| Compound | Symmetry | System | Functional | Remark | Calculated bandgap energy [eV] |
|---|---|---|---|---|---|
| monoclinic Si2GeSn(100) | P2/m, no. 10 | 6.7 Å film, hydrogen-capped | DFT-PBEsol | - | 0.27 |
| hexagonal Co3Zn | P-6m2, no. 187 | - | DFT (LDA) | - | 0.00 |
| tetragonal V8W | I4/mmm, no. 139 | - | WC | - | 0.00 |
| tetragonal CaIrSn3(100) | I4mm, no. 107 | 7.1 Å film | DFT-r2SCAN | - | 0.00 |
| tetragonal NiPd2Tl | P4/mmm, no. 123 | - | PBEsol+DMFT | - | 0.00 |
| tetragonal Fe2PtPdNi2(110) | P4/mmm, no. 123 | 7.4 Å film | HISS | - | 0.00 |
| VBiO3 | Pnma | - | HSE12 | - | 2.57 |
| trigonal Ag2HfCl6 | P-31m, no. 162 | - | HSE06+D3 | - | 4.06 |
| monoclinic NbCl4 | C2/m, no. 12 | - | PBE0-1/3 | - | 3.40 |
| BaAgSF | P4/nmm | - | DFT-HSE06 | - | 2.50 |
| tetragonal ScZrTiAl | P4/nmm, no. 129 | - | DFT-PBEsol | - | 0.00 |
| tetragonal La5NS4(110) | I4/mmm, no. 139 | 8.6 Å film | DFT-HSE06 | - | 0.00 |
| monoclinic Bi2Sb4SeTe8 | C2/m, no. 12 | sheet, 1 layer | HSE06+D3(BJ) | - | 1.05 |
| layered perovskite Sr2RuO4(100) | - | 3.8 Å film | HISS+SOC | doubtful | 1.42 |
| rhombohedral Rh4Co(10-11) | R-3m, no. 166 | 4.6 Å film | BEEF-vdW | - | 0.00 |
| orthorhombic TaSi2C3(110) | Cmc21, no. 36 | 14.7 Å film | vdW-DF3-opt1 | - | 0.00 |
| La2Ir2Au | P2/m | - | r2SCAN-L | doubtful: the cell isn't fully relaxed | 0.00 |
| tetragonal NbPd6Sb | P4/mmm, no. 123 | - | HSEsol | - | 0.00 |
| tetragonal TaPd2Zn(110) | P4/mmm, no. 123 | 6.0 Å film | DFT-HSE06 | - | 0.00 |
| monoclinic InAl3Te2S2 | Cm, no. 8 | - | GW (G0W0 from r2SCAN) | - | 0.67 |
| orthorhombic WPt2(001) | Cmcm, no. 63 | 9.0 Å film | MVS | - | 0.00 |
| monoclinic Ta2VO6(010) | C2/m, no. 12 | 7.4 Å film | PBEsol+DMFT | - | 2.38 |
| rhombohedral Ba2NiZn(11-20) | R3m, no. 160 | 6.5 Å film | DFT-HSE06 | - | 0.00 |
| B2 YAl(110) | - | 5.0 Å film | DFT-HSE06 | - | 0.00 |